Computed values

LaBeH5 (#44) | DFT-r2SCAN | theoretical band gap: 0.00 eV
Hf4Ir7Ga6 (#229) | DFT-r2SCAN | theoretical band gap: 0.00 eV
CoGa2TiO6 (#146) | r2SCAN+U | theoretical band gap: 2.92 eV
Bi2Ta3S6 (#193) | DFT-HSE06 | theoretical band gap: 0.00 eV
CaHCl3 (P21/c) | DFT-HSE06 | theoretical band gap: 7.19 eV
Ga2SbS4 (#126) | DFT-HSE06 | theoretical band gap: 2.99 eV
Pd8CuSb2 (#71) | DFT-r2SCAN | theoretical band gap: 0.00 eV
Li2AcPuO6 (#148) | DFT-HSE06 | theoretical band gap: 3.37 eV
SrYbZn2O2S2 (P3m1) | DFT-r2SCAN | theoretical band gap: 0.00 eV
Mg4SnS6 (#9) | DFT-HSE06 | theoretical band gap: 3.43 eV
Rb3PO4 (#62) | DFT-HSE06 | theoretical band gap: 5.42 eV
KBa2F6 (#71) | DFT-HSE06 | theoretical band gap: 0.00 eV